Sc3SiSe in P2_1/m was studied in HSE12, where its DOS near E_F (about ±0.2 eV) equals 0.560 states/eV per atom.

Within DFT-HSE06, a (110) film of Pd8Te (about 12 Å thick, with Ni for the outermost Pd) is found to have a DOS near E_F (about ±0.2 eV) of 0.355 states/eV per atom, a spin polarization near the Fermi level of 2.74 % and a max. atomic spin moment m_s of 1.002 μ_B.

Within DFT-PBEsol, an IrInO4(001) slab in P2_1/c (7.8 Å slab) is found to have a DOS near E_F (about ±0.2 eV) of 0.456 states/eV per atom.

Within rev-vdW-DF2, RhMnSe4 in P2/m is found to have a DOS near E_F (about ±0.2 eV) of 0.475 states/eV per atom, a spin polarization near the Fermi level of 1.13 % and a max. atomic spin moment m_s of 2.892 μ_B.

Within HSE12s, a Sr2Ag(101) slab in I4/mcm (15.8 Å slab) (remark: doubtful) is found to have a DOS near E_F (about ±0.2 eV) of 0.703 states/eV per atom.

Within DFT-PBEsol, a ScRuNiZn(110) slab in F-43m (6.4 Å slab) is found to have a DOS near E_F (about ±0.2 eV) of 0.935 states/eV per atom.

an YNi2Zn(001) slab in Pmma (19.6 Å slab) was studied in SG4, where its DOS near E_F (about ±0.2 eV) equals 0.663 states/eV per atom.

AlBiS2 in P2/c was studied in WC, where its DOS near E_F (about ±0.2 eV) equals 0.101 states/eV per atom.

a Zr4Mn(100) slab in I4/m (11.7 Å slab) was studied in vdW-DF-C09, where its DOS near E_F (about ±0.2 eV) equals 1.090 states/eV per atom.

Within HSE12, the (11-20) surface of CaZnGe in P63/mmc (6.4 Å film) is found to have a DOS near E_F (about ±0.2 eV) of 0.163 states/eV per atom.

Within r2SCAN+D3(BJ)-ATM, a ScRhPtIn(100) slab in I-4m2 (8.5 Å slab) is found to have a DOS near E_F (about ±0.2 eV) of 0.402 states/eV per atom.

Ru2PtAg in R3m was studied in r2SCAN+SOC, where its DOS near E_F (about ±0.2 eV) equals 0.825 states/eV per atom and its average Fermi velocity equals 4.848 10⁵ m/s.

The (010) surface of Fe2Pt3 in Fdd2 (9.7 Å film) was studied in BLYP (remark: doubtful: the cells may differ in a second way, such as a distortion that only some of them made, so their differences needn't come from the stated change), where its DOS near E_F (about ±0.2 eV) equals 0.938 states/eV per atom, its spin polarization near the Fermi level equals -48.99 % and its max. atomic spin moment m_s equals 3.209 μ_B.

Within DFT-r2SCAN, the (001) surface of TaW3Si8 in C2/m (4.0 Å film) is found to have a DOS near E_F (about ±0.2 eV) of 0.783 states/eV per atom.

ordered Hf0.2Zr0.8C in I4/mmm was studied in DFT-r2SCAN, where its DOS near E_F (about ±0.2 eV) equals 0.120 states/eV per atom.

Within r2SCAN+rVV10, a HfTaNiSi2(010) slab in C2/m (7.6 Å slab) is found to have a DOS near E_F (about ±0.2 eV) of 0.604 states/eV per atom.

Within BLYP, the (110) surface of Hf5In3 in P4/mmm (4.3 Å film) (remark: doubtful) is found to have a DOS near E_F (about ±0.2 eV) of 1.341 states/eV per atom.

a MgYPd(001) slab in Pnma (17.1 Å slab) was studied in BEEF-vdW, where its DOS near E_F (about ±0.2 eV) equals 0.767 states/eV per atom.

Within vdW-DF3-opt1, an AuNiBi2(10-10) slab in P-3m1 (11.3 Å slab) is found to have a DOS near E_F (about ±0.2 eV) of 0.494 states/eV per atom.

a NbAuAl(100) slab in I4mm (8.9 Å slab) was studied in DFT-HSE06, where its DOS near E_F (about ±0.2 eV) equals 0.247 states/eV per atom.

Within r2SCAN+rVV10, the (11-20) surface of Ni2Ag2In5Bi in P3m1 (6.8 Å film) is found to have a DOS near E_F (about ±0.2 eV) of 0.424 states/eV per atom.

Within DFT-HSE06, the (100) surface of CaAl4 in I4/mmm (10.7 Å film) is found to have a DOS near E_F (about ±0.2 eV) of 0.267 states/eV per atom.

Within DFT-HSE06, a MgTiCuIn(110) slab in P4mm (8.5 Å slab) is found to have a DOS near E_F (about ±0.2 eV) of 0.675 states/eV per atom.

an Ag3SiTe4(100) slab in I-42m (15.4 Å slab) was studied in r2SCAN+D3(BJ)-ATM, where its DOS near E_F (about ±0.2 eV) equals 0.389 states/eV per atom.

Pd2In3 in P-3m1 was studied in WC, where its DOS near E_F (about ±0.2 eV) equals 0.298 states/eV per atom.

A 2D sheet of NbMo2Se6 in Cm (1 ML) was studied in HSE06+D3(BJ), where its DOS near E_F (about ±0.2 eV) equals 0.347 states/eV per atom.

The (110) surface of Zr6C5 in C2/m (14.2 Å film) was studied in DFT-HSE06, where its DOS near E_F (about ±0.2 eV) equals 0.318 states/eV per atom.

Within DFT-PBEsol, a (010) surface slab of NiCu2Al2 (thickness ≈ 7 Å, indexed as {001} in the underlying tetragonal cell) (remark: doubtful) is found to have a DOS near E_F (about ±0.2 eV) of 0.352 states/eV per atom.

Within DFT (LDA), HfPdNiAl in P-6m2 is found to have a DOS near E_F (about ±0.2 eV) of 0.609 states/eV per atom.

an YScCu2Ga2(11-20) slab in P-3m1 (8.5 Å slab) was studied in r2SCAN+D3(BJ)-ATM, where its DOS near E_F (about ±0.2 eV) equals 0.599 states/eV per atom.

Within AM05, an Ag3Cu2(101) slab in P4/nmm (11.2 Å slab) is found to have a DOS near E_F (about ±0.2 eV) of 0.281 states/eV per atom.

Within DFT-r2SCAN, a La3GaO(110) slab in P4/mmm (5.3 Å slab) is found to have a DOS near E_F (about ±0.2 eV) of 0.816 states/eV per atom.